Calculated properties

Q: What does LAK on r²SCAN geometries give for an O atom (bonded to 2 In, 1 Ga and 1 Zn; 3.61 Å from the defect) at an O vacancy holding one H (charge +1; as H on metal; the missing O was bonded to 3 In and 1 Ga; nearest metals Ga at 1.9 Å, In at 2.2 Å, In at 2.4 Å, In at 2.6 Å and Ga at 3.6 Å) in InGaZnO4 (amorphous) (remark: such values missed their lab check; a learned potential made the glass)?
A: The electric quadrupole coupling constant C_Q of the O-17 nucleus is 3.82 MHz.